First-principles data

Q: What does r²SCAN give for Ta_i in monoclinic HfO2 (space group No. 14) (spin magnetic moments of 1 and 0 μB in charge states +2 and +1, respectively) (remark: the host also self-traps holes; such barriers missed their lab check, and real ones can be far lower)?
A: The Marcus capture barrier (hole capture at charge +1) is 2.37 eV.

Task: estimate the HISS result for Ni_Si in Si (spin magnetic moments of 1 and 0 μB in charge states +1 and 0, respectively) (remark: the spin is unsure; a lower electronic state was found; other motions may carry the capture; the carrier changes its orbital on the way; such barriers missed their lab check, and real ones can be far lower).
Answer: Marcus capture barrier (electron capture at charge +1) 1.29 eV

Task: estimate the HSE result for N_O in β-Ga2O3 (space group No. 12) (at the O site with 4 Ga neighbors (average distance 2.01 Å), spin moment 1 μB in the 0 charge state and 0 μB in the -1 charge state, with the 0 charge state in a metastable structure) (remark: the host also self-traps holes; such barriers missed their lab check, and real ones can be far lower).
Answer: Marcus capture barrier (hole capture at charge -1) 0.02 eV

Task: estimate the DD-r²SCAN result for Sc_Si in 4H-CSi (space group No. 186) (Si(k) site, total magnetization 1 μ_B (q = 0) and 0 μ_B (q = -1)) (remark: such barriers missed their lab check, and real ones can be far lower).
Answer: Marcus capture barrier (hole capture at charge -1) 0.03 eV

Task: estimate the DD-r²SCAN result for P_Al in α-Al2O3 (spin magnetic moments of 0 and 1 μB in charge states -2 and -3, respectively) (remark: a lower electronic state was found; one charge is never the lowest (negative U); the carrier changes its orbital on the way; such barriers missed their lab check, and real ones can be far lower).
Answer: Marcus capture barrier (electron capture at charge -2) 0.02 eV

Q: What does HSE give for a V_O-H_i pair in bixbyite In2O3 (spin state with total moment 1 μB for defect charge +2 and 0 μB for defect charge +1, metastable form of the defect at charge +2) (remark: one charge is never the lowest (negative U); the pair isn't bound at some charges; one vibration describes it poorly; from an extrapolated curve; such barriers missed their lab check, and real ones can be far lower)?
A: The Marcus capture barrier (electron capture at charge +2) is 0.14 eV.

Q: What does r²SCAN give for a Ge_Si-V_N pair in beta-N4Si3 (space group No. 176) (N site, CN = 3 (Si), d_avg = 1.73 Å, M = 0 μB (q = +3), 1 μB (q = +2)) (remark: one charge is never the lowest (negative U); one vibration describes it poorly; one charge would lose its carrier to a band; from an extrapolated curve; such barriers missed their lab check, and real ones can be far lower)?
A: The Marcus capture barrier (electron capture at charge +3) is 1.57 eV and the Marcus capture barrier (hole capture at charge +2) is 0.54 eV.

Q: What does DD-r²SCAN give for Pt_Ga in AsGa (spin magnetic moments of 1 and 0 μB in charge states 0 and -1, respectively) (remark: the spin is unsure; a lower electronic state was found; such barriers missed their lab check, and real ones can be far lower)?
A: The Marcus capture barrier (electron capture at charge 0) is 0.29 eV and the Marcus capture barrier (hole capture at charge -1) is 0.53 eV.

Task: estimate the HISS result for a Mg_Si-Sn_Si pair in alpha-quartz O2Si (space group No. 154) (spin state with total moment 1 μB for defect charge -1 and 0 μB for defect charge -2, metastable form of the defect at charge -2) (remark: such barriers missed their lab check, and real ones can be far lower).
Answer: Marcus capture barrier (electron capture at charge -1) 1.76 eV and Marcus capture barrier (hole capture at charge -2) 0.92 eV

Q: What does HISS give for a Sc_Ga-V_N pair in GaN (spin state with total moment 0 μB for defect charge +3 and 1 μB for defect charge +2, metastable form of the defect at charge +3) (remark: the pair isn't bound at some charges; such barriers missed their lab check, and real ones can be far lower)?
A: The Marcus capture barrier (electron capture at charge +3) is 2.35 eV, the classical capture barrier from the configuration-coordinate curves (hole capture at charge +2) is 0.02 eV and the Marcus capture barrier (hole capture at charge +2) is 0.02 eV.

Task: estimate the r²SCAN result for N on Al's site in wurtzite AlN (space group P63mc) (net spin 2 μB at charge -2 and 1 μB at charge -3, in a metastable form at charge -3) (remark: the carrier moves to other atoms on the way, and a lower barrier may exist; such barriers missed their lab check, and real ones can be far lower).
Answer: Marcus capture barrier (hole capture at charge -3) 0.99 eV

Q: What does HISS give for a C_Si-V_Si pair in zinc-blende GeSi (chemically ordered alloy, total spin moment of 1 μ_B in the -1 charge state and 0 μ_B in the -2 charge state) (remark: the spin is unsure; the same atoms are lower as another defect; a lower electronic state was found; a real capture probably passes through an excited state; such barriers missed their lab check, and real ones can be far lower)?
A: The Marcus capture barrier (electron capture at charge -1) is 0.00 eV and the Marcus capture barrier (hole capture at charge -2) is 0.69 eV.